Simulation summary

| crystal | symmetry | case | functional | remark | result |
|---|---|---|---|---|---|
| B-Nb2O5 | C2/c | interstitial F | HSE06 | a lower state may be missing; the host's gap is unsure; the guest may have taken a host atom's site; this method missed its lab check | ε(4+/2+) − Ev 1.24 eV; Ec − ε(4+/2+) 2.84 eV; ε(2+/+) − Ev 2.01 eV; Ec − ε(2+/+) 2.07 eV; ε(+/−) − Ev 2.18 eV; Ec − ε(+/−) 1.90 eV |
| alpha-quartz silicon dioxide | - | zirconium-oxygen pair (Zr_Si–Oᵢ), M_tot = 1 μ_B at q = -1, M_tot = 0 μ_B at q = -2, metastable state at q = -2 | HISS | this method missed its lab check | ε(−/2−) − Ev 5.01 eV; Ec − ε(−/2−) 3.96 eV |
| orthorhombic Sb2Se3 | Pnma | interstitial C | DD-RSH-CAM | a lower state may be missing; this method missed its lab check | ε(4+/2+) − Ev 0.31 eV; Ec − ε(4+/2+) 1.06 eV; ε(2+/2−) − Ev 0.67 eV; Ec − ε(2+/2−) 0.71 eV |
| 4H-silicon carbide | - | phosphorus-titanium pair (P_C–Ti_Si), on the quasi-cubic site of C and the quasi-cubic site of Si, net spin 0 μB at charge +1 and 1 μB at charge 0 | HSE06 | - | ε(+/0) − Ev 2.34 eV; Ec − ε(+/0) 0.80 eV |